TM gives intermetallic Ca3Zn4 (Immm, orthorhombic) an average DOS within approximately ±0.2 eV of the Fermi level of 0.738 states/eV per atom.
r²SCAN gives a neutral tin monovacancy (V_{Sn}) (site 2 of 2) in CaSn4Se5 (calcium tin selenide) (Immm, orthorhombic) (30-atom cell, chemical potentials of the pure elements) an energy of formation of 0.62 eV.
HSE predicts that the intermetallic NbNi(110) surface (P4/mmm, tetragonal) (film thickness 5.7 Å) has an average DOS within approximately ±0.2 eV of the Fermi level of 0.804 states/eV per atom.
r²SCAN gives intermetallic Y3AgZn2 (P4/mmm, tetragonal) a length of lattice vector a of 3.584 Å, a c lattice constant of 10.74 Å, a D_calc of 6.082 g/cm^3, a mean nearest-neighbour distance of 3.093 Å and a mean interatomic distance between silver and its 8 nearest neighbouring atoms of 3.134 Å.
optB88-vdW gives a tantalum atom occupying a strontium lattice site (Ta_{Sr}) in intermetallic SrCa2Ga2 (I4/mmm, tetragonal) (1 of 5 replaced) an average DOS within approximately ±0.4 eV of the Fermi level of 0.790 states/eV per atom.
rVV10 predicts that ordered CdI0.25Br1.75 (Pm, monoclinic) (remark: doubtful: it relaxed to a cell whose proportions differ from the given one's by over 8%) has an average volume per atom of 30.4 Å³/atom.
WC gives a germanium atom occupying a phosphorus lattice site (Ge_{P}) (site 1 of 2) in Ga4NP3 (Pmm2, orthorhombic) (1 of 12 replaced) a theoretical highest occupied to lowest unoccupied eigenvalue gap of 0.000 eV.
DFT-LDA gives a lithium atom occupying a cobalt lattice site (Li_{Co}) in intermetallic Co2FeAl (Fm-3m, cubic) (dopant: Li, 25%) an average DOS within approximately ±0.4 eV of the Fermi level of 0.562 states/eV per atom, a spin polarization near EF of -22.14 %, a total magnetization of the cell of 8.098 μB and a largest atomic spin magnetic moment of 2.575 μB.
r²SCAN predicts that InMnF3 (indium manganese fluoride) (C2/m, monoclinic) (remark: not the ground state) has an average volume per atom of 17.2 Å³/atom.
HSE predicts that a cobalt atom occupying a platinum lattice site (Co_{Pt}) in intermetallic Rh7Pt (Fm-3m, cubic) (1 of 4 replaced) has an average DOS within approximately ±0.4 eV of the Fermi level of 0.872 states/eV per atom and a largest atomic spin magnetic moment of 2.434 μB.
HSE predicts that neutral cobalt on the iron site (Co_{Fe}) (site 4 of 5) in intermetallic Fe5Co3Pt8 (Pm, monoclinic) (supercell size: 32 atoms) has an average DOS within approximately ±0.4 eV of the Fermi level of 0.312 states/eV per atom, a spin polarization near EF of -29.49 %, a total magnetization of the cell of 50.76 μB and a largest atomic spin magnetic moment of 3.574 μB.
HSE predicts that the AsIn3S3(010) surface (Cm, monoclinic) (film thickness 10.1 Å) has a mean nearest-neighbour distance of 2.441 Å, a geometric slab thickness excluding atomic radii of 10.30 Å and a min. internuclear distance of 2.368 Å.
HSE predicts that K4Cu8Nb4TeSe15 (Cm) has a length of lattice vector a of 11.50 Å, a lattice constant b of 15.63 Å and a c lattice constant of 10.19 Å.
r²SCAN gives a bismuth atom occupying a germanium lattice site (Bi_{Ge}) (5-fold site) in La3Pd4Ge4 (lanthanum palladium germanide) (C2/m, monoclinic) (1 of 12 replaced) a length of lattice vector a of 6.193 Å, a lattice constant b of 25.15 Å, a c lattice constant of 4.315 Å, an average distance from the dopant site to its 5 nearest neighbors of 2.775 Å and a relative change in volume per atom of 2.222 %.
HSEsol predicts that a film with its surfaces parallel to the (11-20) planes of Ti2O3 (titanium oxide) (slab thickness of about 8 Å) (remark: doubtful) has a theoretical lowest direct bandgap of 0.456 eV.
HSE12 predicts that a silver atom occupying an indium lattice site (Ag_{In}) in intermetallic AuIn2 (Fm-3m, cubic) (1 of 16 replaced) has an average DOS within approximately ±0.4 eV of the Fermi level of 0.278 states/eV per atom.
LDA+SOC predicts that a phosphorus atom occupying a carbon lattice site (P_{C}) (site 2 of 6) in C6HfNb7Si2 (P3m1, trigonal) (dopant: P, 16.7%) has an average DOS within approximately ±0.4 eV of the Fermi level of 0.427 states/eV per atom.
r²SCAN gives a tellurium atom occupying a selenium lattice site (Te_{Se}) (site 3 of 4) in NbS6Se4Sn4 (P3m1, trigonal) (1 of 12 replaced) (remark: doubtful: the cells may differ in a second way, such as a distortion that only some of them made, so their differences needn't come from the stated change) an average DOS within approximately ±0.4 eV of the Fermi level of 0.176 states/eV per atom.
GGA-PBEsol predicts that a copper atom occupying a gold lattice site (Cu_{Au}) in Ni3AuC (nickel gold carbide) (Pm-3m, cubic) (1 of 8 replaced) (remark: doubtful) has a total magnetization of the cell of 0.000 μB.
r²SCAN predicts that ordered GaP0.25As0.5Sb0.25 (I-4, tetragonal) has an enthalpy of formation of -0.39 eV per atom.
r²SCAN gives intermetallic Mg2ZrRh (P4mm, tetragonal) a length of lattice vector a of 3.238 Å, a c lattice constant of 7.423 Å, a D_calc of 5.181 g/cm^3, a mean nearest-neighbour distance of 2.837 Å and a min. internuclear distance of 2.728 Å.
r²SCAN+D3(BJ) gives a two-dimensional (2D) nanosheet of B7N4P3 (Cm, monoclinic) (1L) an enthalpy of formation of -0.37 eV per atom.
MS1 gives the CNTa2(11-20) surface (P-6m2, hexagonal) (film thickness 4.5 Å) (remark: doubtful: it includes the strain energy of another functional's geometry) a surface energy of 2.94 J m⁻².
DFT-LDA predicts that intermetallic NbFe (Pm-3m, cubic) has an average DOS within approximately ±0.4 eV of the Fermi level of 1.088 states/eV per atom, a spin polarization near EF of 43.41 % and a largest atomic spin magnetic moment of 1.098 μB.
PET-OMat-S (machine-learned potential) predicts that the K2NiF4-type CoF4K2(001) surface (I4/mmm, tetragonal) (film thickness 13.0 Å) has a surface energy of 0.19 J m⁻².
PET-MAD-S 1.6+D3(BJ) (machine-learned potential) gives ClI2Rh (C2/m, monoclinic) an average volume per atom of 29.2 Å³/atom.
r²SCAN predicts that the intermetallic V3Ag2(110) surface (I4/mmm, tetragonal) (film thickness 6.4 Å) has a theoretical band gap Eg of 0.00 eV.
PBEsol+D3(BJ) gives a bismuth atom occupying a germanium lattice site (Bi_{Ge}) in ordered Ge0.5Si2Sn0.5C2 (I-4, tetragonal) (1 of 4 replaced) a theoretical width of the largest electronic gap close to EF of 0.679 eV and a theoretical highest occupied to lowest unoccupied eigenvalue gap of 0.000 eV.
PBEsol+D3 predicts that Sb substituting for Se (3-fold site) in Ga2Se3 (I41md) (1 in 24) (remark: doubtful: it includes the strain energy of another functional's geometry) has a substitutional energy of 1.86 eV.
HISS gives a neutral silver monovacancy (V_{Ag}) (site 6 of 7) in intermetallic Ag14GaSn (Amm2, orthorhombic) (supercell size: 32 atoms) an average DOS within approximately ±0.4 eV of the Fermi level of 0.234 states/eV per atom.
HSE gives neutral interstitial scandium (Sc_{i}) in intermetallic Ca2ScAg3 (P4/mmm, tetragonal) (24-atom cell, chemical potentials of the pure elements) (remark: doubtful: it includes the strain energy of another functional's geometry) an energy of formation of 3.23 eV.
r²SCAN gives an arsenic atom occupying a tellurium lattice site (As_{Te}) in Ag2S3SnTeZn (P1, triclinic) (1 of 4 replaced) a total magnetization of the cell of 1 μB and a largest atomic spin magnetic moment of 0.287 μB.